First-principles data

[r2SCAN+SOC] ThRhAl (P-62m), (10-10) surface, 12.3 Å film (remark: doubtful: it includes the strain energy of another functional's geometry): surface energy = 1.58 J/m²